First-principles data

r2SCAN predicts that a TaRu(110) slab in Cmmm, #65 (9.0 Å film) has a surface energy of 2.21 J/m².